Calculated properties

When a defect pair of Si replacing Zn and the Zn vacancy (Si_Zn–V_Zn) in wurtzite ZnO (space group P6_3mc) (charge +2, spin 1, about Cs symmetry, nucleus: O with 3 Zn at 2.00 to 2.01 Å, with the most spin, mean of 2 alike) is calculated with r2SCAN on HSE06 geometries (remark: in a test radical the isotropic part was over 25% off the all-electron value), the ¹⁷O isotropic hyperfine coupling constant is -36.0 MHz and the anisotropic ¹⁷O hyperfine coupling constant b (A∥ = a + 2b) is -42.8 MHz.
We ran rev-vdW-DF2 on an ordered monolayer of the thiol C18H38S (R-SH → RS* + H*, R = octadecyl, H* on a surface anion) on bare rutile TiO2(110) (2.61 molecules per nm², 1 per cell) (remark: this kind of calculation missed its lab check; sensitive to the slab's thickness; such changes were mostly too negative) and found that its work function change upon coating (vacuum level shift, no band bending) is -0.73 eV.
We ran DFT (r2SCAN) on PbTaSe2 (space group P-6m2) (r2SCAN structure) (remark: the lattice has imaginary phonons at 295 K in one or more functionals) and found that its specific Sharvin conductance, (0001) plane is 0.156 ×10¹⁵ S/m², its specific Sharvin conductance, (10-10) plane is 0.448 ×10¹⁵ S/m², its specific Sharvin conductance, (11-20) plane is 0.431 ×10¹⁵ S/m² and its specific Sharvin conductance, (10-11) plane is 0.444 ×10¹⁵ S/m².
When a surface Mo atom (bonded to 10 Mo, and to 3 C of the adsorbate; 0.2 Å above the adsorbate-free surface's top heavy atom) beside the adsorbed product of the step Pt(MeCp)Me3 → Pt(MeCp)Me2* + Me* on clean Mo(110) (surface concentration Γ = 0.89 nm⁻²) is calculated with r2SCAN+rVV10 (remark: the product may have lower forms), the d_min(Mo–Mo) is 2.65 angstrom, the longest Mo-Mo bond distance is 3.22 angstrom, the distance from Mo to the nearest C atom of the adsorbate is 2.09 angstrom and the longest Mo–C(ads) bond length is 2.41 angstrom.
When Ag substituting for one Si atom at a depth of 4.9 Å in Ni/Si-terminated NiSi(111) (shortest axis b, longest axis c) is calculated with rev-vdW-DF2 (remark: this method missed its lab check on pure metals), the substitution energy E_sub (Ag on the Si site, elemental solid reference states) is 1.87 eV.
We ran r2SCAN+rVV10 on an inhibitor layer of butylphosphonic acid (bound by BuPO3H2 → PC4H10O3* + ½ H2) on clean Pt(111) (1.67 nm² supercell) (remark: this method missed its lab check on layers' densities and losses; the full layer is bonded otherwise than a lone molecule) and found that its saturation packing density, limited by available sites or by a loss of over 0.6 eV in energy gain relative to the first molecule is 4.8 molecules per nm².
We ran BEEF-vdW on rev-vdW-DF2 geometries on an ordered monolayer of the phosphonic acid C12H27O3P (R-PO(OH)2 → RPO3H* + ½ H2, R = dodecyl) on bare (100) surface of TiN (packing density 3.74 molecules/nm², 1 per supercell) (remark: this kind of calculation missed its lab check; such changes were mostly too negative) and found that its change in work function after coating (Δφ) is 0.59 eV.
We ran r2SCAN+rVV10 on the reaction Al* + F* + HNMe2(g) → Al(NMe2)* + HF(g) at a top Al atom (originally bonded to 4 F and 2 O) on amorphous AlOF (in a rebuilt form of the surface, 1.39 nm² cell) (remark: not checked against measurements; one site of one small amorphous model) and found that its ligand uptake energy (negative = exothermic) is 0.79 eV.
When a Ga atom (bonded to 4 O and 1 H; to 4 O without the defect; 1.93 Å from the defect) at an O vacancy holding one H (charge -1; as H on metal; the missing O was bonded to 3 Ga; nearest metals Ga at 1.3 Å, Ga at 1.8 Å, Ga at 2.5 Å, Ga at 3.0 Å and Ga at 3.1 Å) in amorphous Ga2O3 is calculated with HSE06 on r2SCAN geometries (remark: such values missed their lab check; a learned potential made the glass; metals trap two of the electrons, and in HSE06 such forms are almost never as stable as charge +1), the NQCC C_Q for Ga-71 is 19.3 MHz.
When interstitial Re in diamond cubic Si (space group Fd-3m) (net spin 1 μB at charge 0 and 2 μB at charge -1) is calculated with DD-r2SCAN (remark: the spin is unsure), the (0/-1) thermodynamic transition level above the valence band edge is 1.01 eV and the (0/-1) thermodynamic transition level below the conduction band edge is 0.14 eV. Measurements on Si (Fd-3m) find a defect level below the conduction band of 0.07 eV (for Re, acceptor, probably interstitial).
When oxygen vacancy near the interface of silicon (001) with SiO2 (0.0 Å into the Si from interface 1, total charge 0, reaction: Si-Si + HF → Si-F + H-Si) is calculated with HISS (remark: one path at one site in one model; an end point may not be fully relaxed; the reactants have a lower arrangement; not checked against measurements), the relative energy of the initial state (zero: separated neutral site and HF gas molecule) is 0.08 eV.
We ran RPBE on r2SCAN+rVV10 geometries on a wurtzite Al0.67Sc0.33N(0001) capacitor with short-circuited Ta(110) electrodes (8 cation planes thick, ordered alloy with zigzag chains of the rarer cation, bcc Ta strained to fit the film, single domain) (remark: the same calculation in r2SCAN+rVV10 missed its lab check; the electrode is strained by up to 5.2%; an interface reacted; includes any change in the interface's bonding) and found that its ΔΦB for electrons (P away from electrode − P toward electrode) is -0.08 eV.